Computed values

When a Ga atom (neighbours O at 1.82, 1.85 and 1.94 Å; nearest metal Zn at 2.84 Å; 1.83 Å from the defect) with the most spin in its sphere at an O vacancy holding one H (charge 0; as H on metal; the missing O was bonded to 1 In, 1 Ga and 2 Zn; nearest metals Ga at 1.8 Å, Zn at 2.1 Å, In at 2.4 Å, Zn at 2.5 Å and Ga at 3.5 Å) in amorphous InGaZnO4 (cooled at 3 K/ps) is calculated with LAK on r²SCAN geometries (remark: a learned potential made the glass; it may ionize in a larger cell; this form is never the stable one in HSE06), the site-projected s spin magnetisation (PAW sphere) is 0.084 electrons, the p-projected spin density integrated over the atomic PAW sphere is 0.094 electrons and the net spin of d character in the atom's projector augmented-wave sphere is 0.011 electrons.
When the gas-phase dissociative ionization e⁻ + ZrF4 → ZrF3 + F⁺ + 2 e⁻ is calculated with r²SCAN-D4//ωB97X-D3(BJ) (remark: not checked against measurements), the thermochemical reaction threshold ΔE(0 K) is 24.23 eV.
We ran LAK on r²SCAN geometries on a Ga atom (bonded to 4 O at 1.83 to 1.85 Å) in amorphous Ga-Zn oxide (Ga:Zn = 1:2) (defect-free, quenched sample 1) (remark: such values missed their lab check; a learned potential made the glass) and found that its ⁷¹Ga C_Q is -8.0 MHz.
When the etch step (*O)2SiF2 + H2O(g) → (*O)SiF2(OH) + *OH (H2O breaking the Si-O back bond) on amorphous SiO2 with 4.1 OH per nm² (at a site where one Si atom starts bonded to F at 1.58, F at 1.58, O at 1.59, O at 1.61 Å, 1.45 nm² cell) is calculated with transition-state theory on ωB97M-V//r²SCAN+rVV10 (remark: r2SCAN+rVV10 missed its lab check on barriers; one patch of a glass that a learned potential made; one site of one small amorphous model; the reference surface relaxed to a lower form; the surface is metastable, as it has a lower form), the log10 of the reaction rate per free site (s⁻¹) from the gas at 1 Torr and 25 °C is -10.2, the log10 of the reaction rate per free site (s⁻¹) from the gas at 1 Torr and 250 °C is -5.0, the log10 of the reaction rate per free site (s⁻¹) from the gas at 1 Torr and 600 °C is -2.2, the log10 of the surface reaction rate constant in s⁻¹ at 25 °C, from the adsorbed state is -4.7, the log10 of the surface reaction rate constant in s⁻¹ at 250 °C, from the adsorbed state is 2.8 and the log10 of the surface reaction rate constant in s⁻¹ at 600 °C, from the adsorbed state is 6.7.
When the reaction Al(iPr-amd)Cl* → Al(iPr-amd)* + Cl* on Al/Ni-terminated NiAl(110) (iPr-amd: N,N'-diisopropylacetamidinate) is calculated with optB88-vdW//rev-vdW-DF2 (remark: this method puts whole depositions too far uphill), the surface reaction energy ΔE, each adsorbate in its own cell is 0.47 eV.
We ran ωB97M-V/C-PCM//B3LYP-D4 on the aqueous cleavage of the Ge-Si bond of GeHF2-SiH3 (a cluster model of SiGe) by HF2⁻ (3 further explicit waters, etchant at 1 mol/L, associative path) (remark: this method missed its lab check; the change with temperature is unreliable; B3LYP-D4 and ωB97M-V disagree, so the saddle may be misplaced; ωB97M-V's barriers for Ge and SiGe are far above those from measured etch rates) and found that its log₁₀(k$_{TST}$/s⁻¹) per bond (80 °C, [etchant] = 1 M) is -10.8.
We ran B3LYP-D4/C-PCM with 12 explicit outer waters on [Sb(C$_{2}$O$_{4}$)(OH)(H$_{2}$O)]⁰(aq) (seesaw, singlet, ligand bound by 2 carboxyl O; ligand, in any protonation state: oxalate) and found that its Sb–O(ligand carboxyl) bond distance (mean) is 2.175 Å, its d$_{avg}$(Sb–OH) is 1.993 Å, its ⟨r(Sb–OH2)⟩ is 2.254 Å, its n$_{HB}$ donated to outer-shell waters is 3 and its number of hydrogen bonds accepted from outer-sphere water molecules is 5.
We ran ωB97M-V with measured sublimation enthalpies and rev-vdW-DF2's formation energy of the solid on the reaction Ru(Me-amd)2(CO)2(g) + 1/2 Si2H6(g) → RuSi(s) + 2 CH3NCCH2(g) + 2 HCN(g) + 2 CO(g) + 9/2 H2(g) (Me-amd: N,N'-dimethylacetamidinate) (remark: this method missed its lab check) and found that its heat of reaction at 298 K (ΔH) is 5.37 eV.
We ran detailed balance with unit sticking on rev-vdW-DF2 on adsorbed SiH$_{3}$Cl on Si-terminated C54-TiSi$_{2}$(111) (remark: this method missed its lab check on binding energies; a pose with a barely broken bond is lower; some starts fell apart, so it may be short-lived) and found that its log10 of the desorption rate constant in s⁻¹ at 200 °C is 12.3, its log10 of the desorption rate constant in s⁻¹ at 300 °C is 12.7 and its log10 of the desorption rate constant in s⁻¹ at 400 °C is 12.9.
When SiCl$_{3}$OC(CH$_{3}$)(CHC(CH$_{3}$)(O))* → SiCl$_{2}$OC(CH$_{3}$)(CHC(CH$_{3}$)(O))* + Cl* on Co/Si-terminated CoSi(100) is calculated with RPBE//rev-vdW-DF2, the E$_{TS}$ relative to the gas-phase reactant is 0.69 eV.
When an O atom (bonded to Mo) of intact adsorbed MoOCl4 on bare Cu(111) (coverage 1.14 per nm²) is calculated with RPBE ΔSCF on r²SCAN+rVV10 geometries (remark: its lab check passed, but had no case like this; at best metastable, as a reacted form is lower; a charge-transfer final state, so the main line may lie higher), the Fermi-referenced O 1s XPS binding energy calibrated to a single measured peak is 530.92 eV.
We ran B3LYP-D4/C-PCM on the first transition state in the aqueous cleavage of the Si-O bond of Si(OH)2-O in the ring Si(OH)2O(SiH2O)3 (a cluster model of SiO2) by acid hydrolysis with H3O⁺ (3 further explicit waters, etchant at 1 mol/L, associative path; at this point: Si-O forms) and found that its d(Si–O) for the bond to the leaving group is 1.672 Å, its unsigned wavenumber of the imaginary mode is 117 cm⁻¹, its incipient Si–O bond length is 2.280 Å and its ∠(forming bond, bond to LG) is 176 degrees.
When W [Im$\bar{3}$m] (pure shear stress on the (123) plane in the [11$\bar{1}$] direction) is calculated with DFT (r2SCAN), the change in volume when sheared to 1.4% strain is 0.0 %, the change in volume when sheared to 3.5% strain is 0.1 %, the change in volume when sheared to 7% strain is 0.2 %, the change in volume when sheared to 10.5% strain is 0.5 %, the change in volume when sheared to 14% strain is 0.9 % and the change in volume when sheared to 17.5% strain is 1.4 %.
When gaseous RuHF3 (name: trifluorohydridoruthenium) is calculated with binary-encounter-Bethe (BEB) theory on Hartree-Fock orbitals with an ωB97M-V threshold (remark: not checked against measurements; Hartree-Fock's electronic state may differ from DFT's; a ground state's spin is unsure), the electron collisional ionisation rate coefficient in a Maxwellian plasma with kT_e = 2 eV is 7.2e-17 m³/s, the electron collisional ionisation rate coefficient in a Maxwellian plasma with kT_e = 3 eV is 6.9e-16 m³/s, the electron collisional ionisation rate coefficient in a Maxwellian plasma with kT_e = 5 eV is 5.5e-15 m³/s and the electron collisional ionisation rate coefficient in a Maxwellian plasma with kT_e = 10 eV is 3.6e-14 m³/s.
When the gas-phase reaction MoF6 + NH3 → MoF5(NH2) + HF is calculated with PBE0-D3(BJ), the size of the imaginary frequency along the reaction coordinate at the transition state is 192 cm⁻¹, the r‡(N···H), breaking is 1.492 Å, the r‡(Mo···F), breaking is 2.449 Å, the interatomic distance between fluorine and hydrogen in the transition state, for the bond that forms is 1.004 Å and the interatomic distance between molybdenum and nitrogen in the transition state, for the bond that forms is 2.055 Å.
When the removal of one surface atom as MoCl5(g) on initially clean Mo(100) after adsorption of 20.2 Cl atoms per nm² (0.79 nm² slab cell) is calculated with r²SCAN+rVV10 (remark: not checked against measurements; a rebuilt layer, which a real surface needn't reach; an upper bound; r2SCAN+rVV10's magnetism here may be an artefact), the lowest-energy removal cost among the sites examined, any ligands taken off the surface is 3.00 eV.
When a Si atom (in C3H9Si; bonded to 3 C, and to N of the surface) of the adsorbed product of the step N-H* + SiMe3(NMe2) → N-SiMe3* + HNMe2 on Si(100)(2×1) with 0.5 ML NH$_{2}$ and 0.5 ML H paired on each dimer, with NH$_{2}$ confined to one side of the row (θ = 0.85 nm⁻²) is calculated with r²SCAN+rVV10 (remark: the product may have lower forms), the minimum Si–C bond length is 1.87 Å, the longest Si–C bond length is 1.88 Å, the Si–N bond length to the surface is 1.73 Å and the height above the topmost non-hydrogen atom of the adsorbate-free surface is 1.4 Å.
We ran HSE06 ΔSCF on r²SCAN+rVV10 geometries on a surface N atom (bonded to H and 2 Si; donating an H bond to O; 0.3 Å below the adsorbate-free surface's top heavy atom) beside reacted acetylacetone (enol) (split into C5H7O2 (on N and Si) and H (on N)) on bare β-Si$_{3}$N$_{4}$ (0001) surface (θ = 0.67 nm⁻²) (remark: its lab check passed, but had no case like this; the surface is metastable, as it has a lower form; other products may be lower) and found that its nitrogen 1s ionisation energy referred to the adsorbate-free surface's vacuum level after calibration against a single measured line is 403.11 eV and its N 1s CLS relative to the substrate component is 0.46 eV.
When gaseous CoCl3 (name: cobalt trichloride) is calculated with ωB97X-D3(BJ), the Hirshfeld charge of the cobalt atom is 0.41 e, the Hirshfeld partial charge on each chlorine atom is -0.14 e, the Hirshfeld N$_{α}$ − N$_{β}$ for the Co atom is 2.92 and the per-atom Cl Hirshfeld spin population is 0.36.
When Al$_\text{Hf}$ in monoclinic HfO$_{2}$ [P2$_{1}$/c] (net charge -1 e) is calculated with DFT (r2SCAN) (remark: such values missed their lab check), the initial-state O 1s core-level binding-energy shift relative to the perfect crystal, averaged over 3 atoms 1.9 Å from the defect center is -0.45 eV, the initial-state ΔE$_{B}$(O 1s) w.r.t. perfect crystal (avg. of 2 atoms at r = 2.1 Å from defect center, lower-valued of 2 site types at this r) is -0.51 eV, the O 1s BE shift vs. defect-free bulk in the initial-state approximation (single atom 2.1 Å from the defect centre, higher-valued of 2 environments at this distance) is -0.38 eV, the O 1s binding energy shift relative to defect-free bulk in the initial-state approximation (single atom 2.8 Å from the defect centre) is -0.90 eV, the O 1s binding energy shift relative to defect-free bulk in the initial-state approximation (single atom 3.5 Å from the defect centre) is -0.23 eV and the O 1s binding energy shift relative to defect-free bulk in the initial-state approximation (single atom 3.7 Å from the defect centre) is -0.15 eV.
We ran HSE06//r²SCAN+rVV10 on AlN(10-10), with one OH on each top Al and one H on each top N, after replacing 1.1 OH per nm² by Cl (0.93 nm² cell) (remark: the starting surface has a lower form) and found that its ΔE$_{vac}$ vs. the unmodified surface (referenced to the potential deep in the slab) is 0.35 eV.
We ran ωB97M-V//PBE0-D3(BJ) on the gas-phase reaction SiF3(OiPr) → SiF3 + OiPr (remark: not checked against measurements) and found that its BDE at 298 K is 533.9 kJ mol⁻¹, its reaction Gibbs free energy at 298 K and 1 bar is 481 kJ mol⁻¹, its reaction Gibbs free energy at 500 K and 1 bar is 444 kJ mol⁻¹ and its reaction Gibbs free energy at 700 K and 1 bar is 406 kJ mol⁻¹.
We ran r²SCAN+rVV10 on tetragonal (P42/nmc) HfO2 with uncompensated vacancies on 4.69% of the O sites (stress-free, Hf32O61 cell) (remark: this method missed its lab check; the cell is held, and may deform if free) and found that its average low-frequency dielectric constant at constant strain is 69.8, its minimum principal value of the static relative permittivity tensor at fixed strain is 17.6, its middle principal static relative permittivity at fixed strain is 90.8 and its largest principal static dielectric constant at fixed strain is 101.1.
When an O atom (bonded to 2 In and 1 Ga at 1.81 to 2.20 Å) in In-Ga-Zn oxide (amorphous, 2:2:1 metal atomic ratio) (defect-free, melt-quenched sample 8) is calculated with DFT (r2SCAN) (remark: such values missed their lab check; a learned potential made the glass), the ¹⁷O quadrupolar coupling constant C_Q is 6.40 MHz and the electric-field-gradient (EFG) asymmetry η is 0.60.